Calculations on Cr3Ni12Zn (P4/mmm, No. 123) with DFT-r2SCAN yield an average partial charge on chromium by Bader partitioning of 0.85 e, an average partial charge on nickel by Bader partitioning of -0.24 e and an average partial charge on zinc by Bader partitioning of 0.31 e.